Computed values

HSE06 gives Moᵢ in 4H-SiC (4H polytype, charge +2, spin 1, about Cs symmetry, nucleus: Si with 4 C at 1.86 to 1.88 Å, 3.97 Å from the atom with the most spin) (remark: the ground state is unsure) a net spin on the atom (in its Voronoi cell) of 0.009 electrons, a net s spin on the atom (in its PAW sphere) of -0.001 electrons, a net p spin on the atom (in its PAW sphere) of -0.005 electrons and a net d spin on the atom (in its PAW sphere) of 0.006 electrons.
PBEsol on HSE06 geometries gives W_Hf in o-HfO₂ [Pca2₁] (charge 0, spin 1, about C1 symmetry, nucleus: W with 7 O at 2.04 to 2.25 Å, part of the defect and with the most spin) (remark: the electron may be partly the host's own) a net spin on the atom (in its Voronoi cell) of 1.405 electrons.